Computed values

According to GGA-PBEsol, Cu2Ag (P6_3/mmc) has an atomic volume of 13.5 Å³ per atom.
According to r²SCAN, Cr4AlN3 (P6_3/mmc) has an atomic volume of 10.5 Å³ per atom.